Computed values

tetragonal AgGa5S8 in P-42m by r2SCAN meta-GGA → highest LO frequency of the IR-active modes 396 1/cm
orthorhombic Ba2MgAs2 in Cmc21 by r2SCAN and r2SCAN+rVV10 → highest LO frequency of the IR-active modes 277 1/cm
SrAgSF in P4/nmm by r2SCAN meta-GGA → highest LO frequency of the IR-active modes 380 1/cm
tetragonal Li8N2Se in I41md by r2SCAN meta-GGA → highest LO frequency of the IR-active modes 713 1/cm
rhombohedral scandium tribromide in R-3 by r2SCAN and r2SCAN+rVV10 → highest LO frequency of the IR-active modes 325 1/cm
bulk Janus 2H-molybdenum sulfide selenide by r2SCAN and r2SCAN+rVV10 → highest LO frequency of the IR-active modes 442 1/cm
ZnGeSe2 in P3m1 by r2SCAN and r2SCAN+rVV10 → highest LO frequency of the IR-active modes 245 1/cm
monoclinic YBiS3 in P21/m by r2SCAN and r2SCAN+rVV10 → highest LO frequency of the IR-active modes 319 1/cm
orthorhombic Sb5O6(PO4) in P212121 by r2SCAN meta-GGA → highest LO frequency of the IR-active modes 1068 1/cm
hexagonal BaCeN2 in P63/mmc by r2SCAN meta-GGA → highest LO frequency of the IR-active modes 469 1/cm
cubic NaLi2Sb in Fm-3m by r2SCAN meta-GGA → highest LO frequency of the IR-active modes 310 1/cm
trigonal W3MoTe4Se4 in P3m1 by r2SCAN and r2SCAN+rVV10 → highest LO frequency of the IR-active modes 298 1/cm